DFT results

crystal, space group, theory, remark, energy of formation [eV/atom]
rhombohedral RbIBr2 (rubidium dibromoiodate), R-3m, SCAN, doubtful: it includes the strain energy of another functional's geometry, -1.20
Mg2Cd3AuCu2, C222, rSCAN, doubtful: it includes the strain energy of another functional's geometry, -0.11
Ni2AuIn4, R-3m, SevenNet-l3i5 (machine-learned potential), -, -0.14
orthorhombic PbSnHgSe3, Imm2, SevenNet-0 (machine-learned potential), -, -0.35
ScNbN2, P-3m1, LDA, doubtful: it includes the strain energy of another functional's geometry, -1.85
In2Ga2AsSb3, P3m1, PET-OMat-S (machine-learned potential), -, -0.11
monoclinic CaZrSi2O7, C2, vdW-DF, doubtful: it includes the strain energy of another functional's geometry, -3.18
trigonal Pb3Mg3S2Se4, P-3m1, LDA, doubtful: it includes the strain energy of another functional's geometry, -0.90
tetragonal Mg5RhAg, P4/mmm, PET-OMAD-S (machine-learned potential), -, -0.20
tetragonal In2TiFCl4, P4/mmm, LDA, doubtful: it includes the strain energy of another functional's geometry, -1.76
tetragonal ordered In0.6Ga0.4P0.8As0.2, I-4m2, PBEsol, -, -0.25
InGa2Al3As6, R3, PET-MAD-S 1.6+D3(BJ) (machine-learned potential), -, -0.49
monoclinic TiRh2Al5, P2/m, r2SCAN+rVV10, -, -0.54
monoclinic C6H8N2Se2, P21/c, HSE06+D3(BJ), doubtful: it includes the strain energy of another functional's geometry, -0.02
AgCu, P21/m, MACE-MPA-0 (machine-learned potential), -, 0.08
cubic Cd3SbCl3, Pm-3m, r2SCAN, -, -0.81
monoclinic Au7In2Ga2, C2/m, optB88-vdW, doubtful: it includes the strain energy of another functional's geometry, -0.13
orthorhombic Au5In2, Cccm, r2SCAN+rVV10, -, -0.15
NiAs-type zirconium monotelluride, -, MS2, doubtful: it includes the strain energy of another functional's geometry, -0.98
Ti2TaNbNi2Si10, I4/mmm, r2SCAN, doubtful: it includes the strain energy of another functional's geometry, -0.19
trigonal CoNi2, P-3m1, PBEsol, -, 0.00
tetragonal Bi8O8Te3S, P4/mmm, PBEsol, -, -0.98
rhombohedral Sc4RuNi2Zn, R-3m, r2SCAN, -, -0.51
monoclinic La4WAs2Te, P2/m, PBEsol, -, -0.66